methylated amorphous SiO$_{2}$ with 2.8 Si-CH$_{3}$/nm² and 1.4 OH/nm² (model of SiOCH), reaction O-H* + Hf(NMe2)4 → O-Hf(NMe2)3* + HNMe2 (Hf(NMe2)4 = tetrakis(dimethylamido)hafnium) at a full inhibitor layer of butylphosphonic acid (bound by BuPO3H2 + OH* → PC4H10O3* + H2O; 0.7 per nm²), in-plane cell area 1.45 nm²
functional: rev-vdW-DF2//r²SCAN+rVV10
remark: not checked against measurements; one patch of a glass that a learned potential made; the slab may have a lower form; the top may be a constrained point on the way into the layer
apparent barrier (transition state vs. separated reactants): -0.29 eV